DFT results

HISS run on O-vacancy defect near the interface of an amorphous La2O3 film on amorphous SiO2, 2.4 Å deep in the a-La2O3 layer measured from interface 1, bonded to 3 La (remark: one site in one model; the glass itself may hold the carrier; not converged with the cell's size; a broken-symmetry spin state; the same calculation in HSE06 missed its lab check) finished: -1/-2 trap level above the valence band edge of amorphous La2O3 = 5.24 eV